{"compound": "Fe3Pt2", "space_group": "P63/mmc", "method": "rMS-RPBEl", "density of states within about 0.2 eV of the Fermi level [states/eV per atom]": 0.992, "spin polarisation near the Fermi level [%]": -66.63, "largest spin moment on one atom [μB]": 3.255}
{"compound": "Ti4SiC5", "space_group": "R3m", "method": "GFN1-xTB (tight binding)", "remark": "doubtful: it relaxed to a cell whose proportions differ from the given one's by over 8%", "volume [Å³/atom]": 11.0}
{"compound": "Ni2CoAl3", "space_group": "P4/mmm", "method": "PBEsol+SOC", "computed band gap [eV]": 0.00}
{"compound": "C12H4N2Se2", "space_group": "P-1", "method": "SCAN0", "computed smallest direct gap [eV]": 1.776}